First-principles data

Compound, System, Functional, Remark, log10(ν / s⁻¹) of the reaction out of the adsorbed state at 250 °C, "log10 of the first-order rate constant for reaction of the adsorbed species, in s⁻¹, at 250 °C"
bare Cu(111), "reaction HfCl4 → HfCl3* + Cl* at a full inhibitor layer of phenylphosphonic acid (bound by PhPO3H2 → PC6H6O3* + ½ H2; 4.7 per nm²), less one molecule per cell,, 1.48 nm² cell, gas at 10 Pa", transition-state theory on r²SCAN+rVV10, "not checked against measurements; from a constrained structure, not a true saddle; the inhibitors move aside, over an unknown barrier; the rate leaves out the wait in a deeper state, so may be far too fast; the top may be a constrained point on the way into the layer; with estimated vibrations", 12.1, 8.7
bare W(110), "reaction HfCp(NMe2)3 → C11H22HfN3* + H* (by C-H scission; HfCp(NMe2)3 = (cyclopentadienyl)tris(dimethylamido)hafnium) at a full inhibitor layer of butyltrihydroxysilane (bound by Si(nBu)(OH)3 → SiC4H11O3* + ½ H2; 5.4 per nm²), less one molecule per cell,, 1.48 nm² cell, gas at 10 Pa", transition-state theory on r²SCAN+rVV10, "not checked against measurements; from a constrained structure, not a true saddle; the reference layer relaxed to a lower form; with estimated vibrations", 8.2, -46.6
Ru(0001) with O adatoms occupying 25% of the hcp hollow sites in a (2×2) array, "reaction Ru(EtCp)2 → C14H17Ru* + H* (by C-H scission, with the H going to the surface's O; Ru(EtCp)2 = bis(ethylcyclopentadienyl)ruthenium) at a full inhibitor layer of aniline (bound by aniline → C6H6N* + ½ H2; 4.0 per nm²), less one molecule per cell,, 1.76 nm² surface unit cell, gas-phase pressure of 10 Pa", transition-state theory on r²SCAN+rVV10, not checked against measurements; an unconfirmed saddle; with estimated vibrations, 13.5, 4.4
amorphous HfO2 film surface with an areal OH density of 6.7/nm², "reaction OctPO3H2 → C8H18O3P* + H* (by O-H scission; OctPO3H2 = octylphosphonic acid), 2.39 nm² surface unit cell, gas-phase pressure of 10 Pa", transition-state theory on r²SCAN+rVV10, this method missed its lab check on sticking probabilities; a lower path may exist; one patch of a glass that a learned potential made; with estimated vibrations, 12.8, 13.0